- Mo5GaC2 (space group Immm): time-dependent LDA main peak of electron energy loss by TDDFT 24.6 eV
- Y₅BS₄ (space group I4/m): time-dependent r2SCAN main peak of electron energy loss by TDDFT 18.3 eV
- MnIrBr₆ (space group C2): time-dependent r2SCAN main peak of electron energy loss by TDDFT 21.3 eV
- wolframite-type MgWO4 (space group P2/c): time-dependent r2SCAN main peak of electron energy loss by TDDFT 25.9 eV
- Pu2Sn (space group P63/mmc): time-dependent r2SCAN main peak of electron energy loss by TDDFT 14.0 eV
- B2 HfCo: time-dependent r2SCAN main peak of electron energy loss by TDDFT 19.6 eV
- α-B (space group R-3m): time-dependent r2SCAN main peak of electron energy loss by TDDFT 25.2 eV
- Ba₃Pt₄As₄ (space group Immm): time-dependent r2SCAN main peak of electron energy loss by TDDFT 24.9 eV